First-principles data

HSE06+D3(BJ) run on ZrTa3Si4Te4 (space group I4mm) finished: cell volume per atom = 19.7 Å^3/atom
HSE06 hybrid DFT run on Al3NAs2 (space group Imm2) finished: cell volume per atom = 17.7 Å^3/atom
vdW-DF3-opt1 run on CdHgZn2Te2Se2 (space group P2) finished: cell volume per atom = 28.4 Å^3/atom
BEEF-vdW run on CuHg2GaTeS3 (space group P1) finished: cell volume per atom = 25.6 Å^3/atom